Relaxed structures from a DFT study of the etch step Br2(g) → Br (on 1 O) + Br (on 2 Zr), with the surface's O-Zr and Zr-O formed, and O-Zr and Zr-O parted (Br2 breaking its Br-Br bond) on bare monoclinic ZrO2(001)

They can include metastable forms and reference structures, such as a clean host or a free molecule. Learned potentials proposed many of the starting structures, and made any amorphous part.

A slab (Br2O64Zr32), relaxed in r2SCAN+rVV10 with the first 24 atoms held:
98
Lattice="10.2553 0 0 0 10.4642 0 0 0 25" pbc="T T F"
O 4.068 3.734 6
O 9.196 3.734 6
O 4.068 8.966 6
O 9.196 8.966 6
O 1.314 1.067 6.239
O 6.441 1.067 6.239
O 1.314 6.299 6.239
O 6.441 6.299 6.239
Zr 2.827 5.001 6.896
Zr 7.954 5.001 6.896
Zr 2.827 10.233 6.896
Zr 7.954 10.233 6.896
Zr 0.121 2.426 7.085
Zr 5.249 2.426 7.085
Zr 0.121 7.658 7.085
Zr 5.249 7.658 7.085
O 1.55 3.726 7.686
O 6.678 3.726 7.686
O 1.55 8.959 7.686
O 6.678 8.959 7.686
O 3.697 1.302 7.989
O 8.825 1.302 7.989
O 3.697 6.534 7.989
O 8.825 6.534 7.989
O 3.952 3.99 8.612
O 9.08 3.991 8.611
O 3.952 9.223 8.615
O 9.082 9.222 8.61
O 0.93 1.584 8.97
O 6.055 1.586 8.972
O 0.93 6.816 8.967
O 6.058 6.816 8.97
Zr 2.489 2.841 9.506
Zr 7.616 2.842 9.504
Zr 2.488 8.072 9.505
Zr 7.619 8.073 9.504
Zr 4.809 0.238 9.812
Zr 9.938 0.236 9.81
Zr 4.81 5.468 9.809
Zr 9.937 5.471 9.81
O 1.23 4.187 10.338
O 6.358 4.186 10.34
O 1.232 9.419 10.337
O 6.364 9.424 10.333
O 3.269 1.331 10.737
O 8.399 1.334 10.733
O 3.271 6.561 10.73
O 8.399 6.565 10.734
O 3.613 3.896 11.246
O 8.737 3.902 11.244
O 8.749 9.136 11.242
O 3.616 9.132 11.252
O 0.524 1.047 11.647
O 0.528 6.286 11.639
O 5.65 6.273 11.646
O 5.648 1.042 11.654
Zr 2.081 5.006 12.165
Zr 7.2 4.993 12.172
Zr 2.077 10.226 12.17
Zr 7.207 10.228 12.166
Zr 4.39 2.39 12.485
Zr 9.515 2.394 12.474
Zr 4.403 7.628 12.481
Zr 9.534 7.634 12.478
O 5.95 3.644 13.011
O 0.802 3.681 13.009
O 0.851 8.87 13.011
O 5.984 8.861 12.996
O 2.918 1.24 13.379
O 8.047 1.248 13.372
O 2.932 6.488 13.363
O 8.045 6.495 13.371
O 3.179 3.937 13.968
O 8.311 3.937 13.978
O 3.204 9.17 14.012
O 8.351 9.16 13.973
O 0.189 1.529 14.296
O 5.308 1.513 14.328
O 5.333 6.742 14.303
O 0.202 6.753 14.301
Zr 6.768 2.794 14.896
Zr 1.596 2.858 14.89
Zr 1.658 8.031 14.911
Zr 6.824 7.992 14.857
Zr 9.192 0.233 15.088
Zr 3.977 0.286 15.114
Zr 4.068 5.441 15.076
Zr 9.19 5.461 15.079
O 5.583 4.158 15.739
O 0.456 9.406 15.723
O 5.661 9.4 15.709
O 0.403 4.191 15.766
O 7.951 1.501 15.985
O 2.77 1.608 15.97
O 2.786 6.648 15.971
O 7.95 6.723 15.991
Br 4.128 9.314 17.507
Br 2.319 9.508 19.034

A slab (Br2O64Zr32), relaxed in r2SCAN+rVV10 with the first 24 atoms held:
98
Lattice="10.2553 0 0 0 10.4642 0 0 0 25" pbc="T T F"
O 4.068 3.734 6
O 9.196 3.734 6
O 4.068 8.966 6
O 9.196 8.966 6
O 1.314 1.067 6.239
O 6.441 1.067 6.239
O 1.314 6.299 6.239
O 6.441 6.299 6.239
Zr 2.827 5.001 6.896
Zr 7.954 5.001 6.896
Zr 2.827 10.233 6.896
Zr 7.954 10.233 6.896
Zr 0.121 2.426 7.085
Zr 5.249 2.426 7.085
Zr 0.121 7.658 7.085
Zr 5.249 7.658 7.085
O 1.55 3.726 7.686
O 6.678 3.726 7.686
O 1.55 8.959 7.686
O 6.678 8.959 7.686
O 3.697 1.302 7.989
O 8.825 1.302 7.989
O 3.697 6.534 7.989
O 8.825 6.534 7.989
O 3.951 3.989 8.614
O 9.08 3.991 8.613
O 3.952 9.223 8.615
O 9.083 9.222 8.608
O 0.93 1.584 8.969
O 6.055 1.587 8.973
O 0.93 6.817 8.969
O 6.059 6.815 8.968
Zr 2.488 2.841 9.508
Zr 7.616 2.842 9.504
Zr 2.487 8.075 9.507
Zr 7.62 8.072 9.501
Zr 4.809 0.238 9.813
Zr 9.938 0.236 9.809
Zr 4.811 5.468 9.808
Zr 9.937 5.47 9.811
O 1.229 4.186 10.34
O 6.358 4.184 10.34
O 1.232 9.422 10.339
O 6.366 9.426 10.326
O 3.266 1.329 10.737
O 8.397 1.333 10.733
O 3.272 6.562 10.731
O 8.401 6.565 10.732
O 8.737 3.901 11.248
O 8.752 9.135 11.236
O 3.61 3.894 11.253
O 3.614 9.133 11.252
O 0.524 1.052 11.646
O 0.53 6.285 11.643
O 5.652 6.273 11.641
O 5.644 1.038 11.657
Zr 2.078 4.999 12.17
Zr 7.2 4.996 12.171
Zr 2.084 10.244 12.171
Zr 7.206 10.222 12.162
Zr 4.388 2.387 12.493
Zr 9.511 2.391 12.477
Zr 4.396 7.62 12.475
Zr 9.537 7.639 12.475
O 0.81 3.663 13.014
O 5.948 3.652 13.015
O 0.851 8.887 13.016
O 5.975 8.855 12.979
O 2.925 1.242 13.385
O 8.043 1.243 13.369
O 2.933 6.473 13.367
O 8.061 6.488 13.365
O 3.177 3.937 13.992
O 8.309 3.939 13.987
O 3.217 9.159 14.01
O 8.34 9.16 13.958
O 0.179 1.523 14.303
O 5.317 1.522 14.328
O 5.328 6.74 14.298
O 0.21 6.762 14.302
Zr 1.613 2.827 14.881
Zr 6.742 2.835 14.908
Zr 6.814 7.998 14.857
Zr 1.621 8.077 14.919
Zr 4.108 0.176 15.115
Zr 9.145 0.253 15.084
Zr 4.034 5.483 15.089
Zr 9.201 5.462 15.075
O 5.544 4.187 15.75
O 0.389 9.419 15.737
O 5.682 9.405 15.679
O 0.446 4.174 15.75
O 2.782 1.524 15.984
O 7.924 1.539 15.987
O 2.786 6.745 15.98
O 7.962 6.706 15.984
Br 3.137 10.326 17.708
Br 3.905 8.538 19.047

A slab (Br2O64Zr32), relaxed in r2SCAN+rVV10 with the first 24 atoms held:
98
Lattice="10.2553 0 0 0 10.4642 0 0 0 25" pbc="T T F"
O 4.068 3.734 6
O 9.196 3.734 6
O 4.068 8.966 6
O 9.196 8.966 6
O 1.314 1.067 6.239
O 6.441 1.067 6.239
O 1.314 6.299 6.239
O 6.441 6.299 6.239
Zr 2.827 5.001 6.896
Zr 7.954 5.001 6.896
Zr 2.827 10.233 6.896
Zr 7.954 10.233 6.896
Zr 0.121 2.426 7.085
Zr 5.249 2.426 7.085
Zr 0.121 7.658 7.085
Zr 5.249 7.658 7.085
O 1.55 3.726 7.686
O 6.678 3.726 7.686
O 1.55 8.959 7.686
O 6.678 8.959 7.686
O 3.697 1.302 7.989
O 8.825 1.302 7.989
O 3.697 6.534 7.989
O 8.825 6.534 7.989
O 3.951 3.991 8.614
O 9.079 3.989 8.613
O 3.956 9.222 8.61
O 9.079 9.222 8.616
O 0.929 1.586 8.97
O 6.058 1.585 8.969
O 0.932 6.815 8.968
O 6.057 6.817 8.968
Zr 2.488 2.842 9.504
Zr 7.614 2.843 9.507
Zr 2.492 8.073 9.502
Zr 7.613 8.076 9.508
Zr 4.812 0.236 9.81
Zr 9.938 0.238 9.811
Zr 4.808 5.472 9.811
Zr 9.938 5.469 9.807
O 1.227 4.182 10.341
O 6.355 4.188 10.34
O 1.238 9.426 10.326
O 6.363 9.426 10.34
O 3.272 1.334 10.733
O 8.395 1.331 10.739
O 3.273 6.568 10.733
O 8.399 6.564 10.733
O 8.736 3.896 11.25
O 3.623 9.138 11.241
O 3.606 3.902 11.251
O 8.744 9.136 11.256
O 0.52 1.041 11.649
O 5.654 1.053 11.647
O 0.522 6.271 11.639
O 5.659 6.289 11.639
Zr 2.066 4.99 12.175
Zr 7.207 5.006 12.168
Zr 2.079 10.226 12.163
Zr 7.214 10.244 12.178
Zr 4.384 2.39 12.476
Zr 9.513 2.386 12.484
Zr 4.406 7.635 12.476
Zr 9.527 7.623 12.476
O 0.82 3.641 13.019
O 5.932 3.674 13.011
O 0.858 8.85 12.979
O 5.981 8.882 13.009
O 2.924 1.239 13.37
O 8.054 1.248 13.389
O 2.933 6.48 13.365
O 8.053 6.488 13.37
O 3.177 3.93 13.997
O 8.304 3.947 13.98
O 3.22 9.156 13.976
O 8.349 9.168 14.022
O 0.204 1.493 14.303
O 5.314 1.527 14.299
O 0.211 6.723 14.286
O 5.333 6.756 14.297
Zr 1.625 2.809 14.91
Zr 6.731 2.848 14.877
Zr 1.678 8.001 14.861
Zr 6.771 8.051 14.898
Zr 4.049 0.238 15.088
Zr 9.238 0.207 15.13
Zr 4.062 5.465 15.076
Zr 9.18 5.471 15.086
O 0.422 4.164 15.746
O 0.51 9.369 15.681
O 5.579 9.417 15.735
O 5.569 4.189 15.754
O 2.814 1.512 15.983
O 7.9 1.561 15.98
O 2.829 6.709 15.987
O 7.942 6.739 15.984
Br 9.364 1.041 17.791
Br 0.805 0.195 19.201

A slab (Br2O64Zr32), relaxed in r2SCAN+rVV10 with the first 24 atoms held:
98
Lattice="10.2553 0 0 0 10.4642 0 0 0 25" pbc="T T F"
O 4.068 3.734 6
O 9.196 3.734 6
O 4.068 8.966 6
O 9.196 8.966 6
O 1.314 1.067 6.239
O 6.441 1.067 6.239
O 1.314 6.299 6.239
O 6.441 6.299 6.239
Zr 2.827 5.001 6.896
Zr 7.954 5.001 6.896
Zr 2.827 10.233 6.896
Zr 7.954 10.233 6.896
Zr 0.121 2.426 7.085
Zr 5.249 2.426 7.085
Zr 0.121 7.658 7.085
Zr 5.249 7.658 7.085
O 1.55 3.726 7.686
O 6.678 3.726 7.686
O 1.55 8.959 7.686
O 6.678 8.959 7.686
O 3.697 1.302 7.989
O 8.825 1.302 7.989
O 3.697 6.534 7.989
O 8.825 6.534 7.989
O 3.952 3.991 8.611
O 9.083 3.993 8.611
O 3.949 9.217 8.623
O 9.086 9.223 8.598
O 0.921 1.592 8.974
O 6.055 1.589 8.978
O 0.93 6.821 8.971
O 6.057 6.812 8.975
Zr 2.487 2.841 9.503
Zr 7.619 2.843 9.503
Zr 2.482 8.079 9.521
Zr 7.633 8.061 9.49
Zr 4.822 0.227 9.807
Zr 9.922 0.241 9.811
Zr 4.805 5.467 9.812
Zr 9.947 5.467 9.811
O 1.233 4.188 10.346
O 6.358 4.184 10.341
O 1.237 9.443 10.341
O 6.374 9.414 10.32
O 3.266 1.308 10.704
O 8.367 1.327 10.741
O 3.275 6.563 10.742
O 8.409 6.56 10.724
O 3.605 3.885 11.244
O 8.735 3.894 11.242
O 8.767 9.132 11.208
O 3.618 9.128 11.282
O 0.48 1.054 11.647
O 0.552 6.302 11.638
O 5.611 0.992 11.685
O 5.642 6.251 11.665
Zr 2.105 10.314 12.148
Zr 2.075 4.996 12.184
Zr 7.206 4.985 12.166
Zr 7.2 10.192 12.154
Zr 4.361 2.377 12.489
Zr 9.488 2.394 12.502
Zr 4.409 7.617 12.492
Zr 9.56 7.657 12.46
O 5.931 3.645 13.016
O 0.755 3.71 13.026
O 6.028 8.781 12.967
O 0.897 8.929 13.022
O 2.728 1.445 13.247
O 8.102 6.477 13.331
O 7.975 1.238 13.389
O 2.949 6.482 13.402
O 8.411 9.134 13.891
O 3.192 3.947 13.965
O 8.295 3.915 13.976
O 3.255 9.301 14.114
O 0.094 1.531 14.34
O 0.258 6.816 14.303
O 5.232 1.496 14.372
O 5.327 6.738 14.366
Zr 1.689 2.696 14.846
Zr 6.959 7.888 14.82
Zr 6.691 2.834 14.887
Zr 1.555 8.253 14.899
Zr 9.354 5.368 15.025
Zr 9.017 0.285 15.093
Zr 4.038 5.44 15.076
Zr 4.27 0.095 15.406
O 0.567 4.149 15.742
O 6.044 9.412 15.663
O 0.285 9.475 15.748
O 5.471 4.188 15.754
O 2.824 1.435 15.904
O 7.84 1.608 16.01
O 8.081 6.57 15.95
O 2.728 6.751 16.058
Br 3.446 8.306 17.253
Br 4.395 10.431 18.269

A slab (Br2O64Zr32), relaxed in r2SCAN+rVV10 with the first 24 atoms held:
98
Lattice="10.2553 0 0 0 10.4642 0 0 0 25" pbc="T T F"
O 4.068 3.734 6
O 9.196 3.734 6
O 4.068 8.966 6
O 9.196 8.966 6
O 1.314 1.067 6.239
O 6.441 1.067 6.239
O 1.314 6.299 6.239
O 6.441 6.299 6.239
Zr 2.827 5.001 6.896
Zr 7.954 5.001 6.896
Zr 2.827 10.233 6.896
Zr 7.954 10.233 6.896
Zr 0.121 2.426 7.085
Zr 5.249 2.426 7.085
Zr 0.121 7.658 7.085
Zr 5.249 7.658 7.085
O 1.55 3.726 7.686
O 6.678 3.726 7.686
O 1.55 8.959 7.686
O 6.678 8.959 7.686
O 3.697 1.302 7.989
O 8.825 1.302 7.989
O 3.697 6.534 7.989
O 8.825 6.534 7.989
O 3.952 3.99 8.612
O 9.08 3.991 8.611
O 3.952 9.223 8.615
O 9.082 9.222 8.61
O 0.93 1.584 8.97
O 6.055 1.586 8.972
O 0.93 6.816 8.967
O 6.058 6.816 8.97
Zr 2.489 2.841 9.506
Zr 7.616 2.842 9.504
Zr 2.489 8.072 9.504
Zr 7.619 8.073 9.504
Zr 4.809 0.238 9.812
Zr 9.938 0.236 9.81
Zr 4.81 5.468 9.809
Zr 9.937 5.471 9.81
O 1.23 4.187 10.338
O 6.358 4.186 10.34
O 1.232 9.419 10.337
O 6.364 9.424 10.333
O 3.269 1.331 10.737
O 8.399 1.334 10.733
O 3.271 6.561 10.73
O 8.399 6.565 10.734
O 3.613 3.896 11.246
O 8.737 3.902 11.244
O 8.749 9.136 11.242
O 3.616 9.132 11.252
O 0.524 1.047 11.647
O 0.528 6.286 11.639
O 5.65 6.273 11.646
O 5.648 1.042 11.654
Zr 2.081 5.006 12.165
Zr 7.2 4.993 12.172
Zr 2.077 10.226 12.17
Zr 7.207 10.228 12.167
Zr 4.39 2.39 12.485
Zr 9.515 2.394 12.474
Zr 4.403 7.628 12.481
Zr 9.534 7.634 12.478
O 5.95 3.644 13.011
O 0.802 3.681 13.009
O 0.851 8.87 13.011
O 5.984 8.861 12.996
O 2.919 1.239 13.379
O 8.047 1.248 13.372
O 2.932 6.488 13.363
O 8.045 6.494 13.371
O 3.179 3.937 13.968
O 8.311 3.937 13.978
O 3.204 9.17 14.012
O 8.351 9.16 13.974
O 0.19 1.529 14.296
O 5.309 1.512 14.328
O 5.333 6.742 14.303
O 0.202 6.753 14.301
Zr 6.769 2.793 14.896
Zr 1.595 2.858 14.89
Zr 1.659 8.031 14.911
Zr 6.823 7.992 14.857
Zr 9.193 0.232 15.088
Zr 3.977 0.286 15.114
Zr 4.068 5.441 15.076
Zr 9.19 5.461 15.079
O 5.584 4.157 15.739
O 0.456 9.405 15.723
O 5.66 9.399 15.709
O 0.403 4.191 15.766
O 7.951 1.5 15.985
O 2.77 1.608 15.97
O 2.786 6.647 15.971
O 7.95 6.723 15.991
Br 4.125 9.313 17.506
Br 2.313 9.507 19.03

A slab (Br2O64Zr32), relaxed in r2SCAN+rVV10 with the first 24 atoms held:
98
Lattice="10.2553 0 0 0 10.4642 0 0 0 25" pbc="T T F"
O 4.068 3.734 6
O 9.196 3.734 6
O 4.068 8.966 6
O 9.196 8.966 6
O 1.314 1.067 6.239
O 6.441 1.067 6.239
O 1.314 6.299 6.239
O 6.441 6.299 6.239
Zr 2.827 5.001 6.896
Zr 7.954 5.001 6.896
Zr 2.827 10.233 6.896
Zr 7.954 10.233 6.896
Zr 0.121 2.426 7.085
Zr 5.249 2.426 7.085
Zr 0.121 7.658 7.085
Zr 5.249 7.658 7.085
O 1.55 3.726 7.686
O 6.678 3.726 7.686
O 1.55 8.959 7.686
O 6.678 8.959 7.686
O 3.697 1.302 7.989
O 8.825 1.302 7.989
O 3.697 6.534 7.989
O 8.825 6.534 7.989
O 3.952 3.991 8.615
O 9.083 3.99 8.608
O 3.951 9.222 8.614
O 9.08 9.223 8.612
O 0.93 1.585 8.969
O 6.059 1.583 8.968
O 0.93 6.816 8.969
O 6.055 6.819 8.973
Zr 2.487 2.843 9.507
Zr 7.62 2.84 9.501
Zr 2.488 8.073 9.508
Zr 7.616 8.074 9.504
Zr 4.811 0.236 9.808
Zr 9.937 0.238 9.811
Zr 4.809 5.47 9.813
Zr 9.938 5.468 9.81
O 1.232 4.19 10.339
O 6.366 4.194 10.327
O 1.229 9.418 10.34
O 6.358 9.417 10.34
O 3.271 1.33 10.731
O 8.401 1.333 10.732
O 3.266 6.561 10.738
O 8.397 6.565 10.733
O 8.752 3.903 11.236
O 8.737 9.133 11.248
O 3.614 3.901 11.252
O 3.61 9.126 11.253
O 5.652 1.041 11.641
O 0.53 1.052 11.643
O 0.524 6.284 11.647
O 5.644 6.27 11.657
Zr 2.083 5.011 12.171
Zr 7.207 4.99 12.162
Zr 2.078 10.231 12.17
Zr 7.2 10.228 12.171
Zr 4.396 2.388 12.475
Zr 9.537 2.406 12.475
Zr 4.388 7.619 12.493
Zr 9.511 7.623 12.477
O 5.974 3.624 12.98
O 0.851 3.655 13.016
O 0.81 8.895 13.014
O 5.948 8.884 13.015
O 2.933 1.241 13.367
O 8.061 1.256 13.365
O 2.926 6.474 13.385
O 8.043 6.476 13.369
O 3.217 3.926 14.01
O 8.339 3.928 13.958
O 3.177 9.169 13.992
O 8.31 9.171 13.987
O 0.21 1.53 14.302
O 5.328 1.508 14.298
O 0.179 6.755 14.303
O 5.318 6.754 14.328
Zr 1.622 2.844 14.919
Zr 6.813 2.766 14.857
Zr 1.613 8.06 14.881
Zr 6.742 8.066 14.908
Zr 4.035 0.25 15.089
Zr 9.201 0.23 15.075
Zr 4.108 5.407 15.115
Zr 9.145 5.485 15.084
O 0.388 4.186 15.737
O 5.681 4.173 15.68
O 5.545 9.419 15.75
O 0.446 9.407 15.75
O 2.786 1.511 15.98
O 7.963 1.475 15.984
O 2.783 6.758 15.984
O 7.925 6.77 15.987
Br 3.128 5.1 17.708
Br 3.876 3.311 19.058
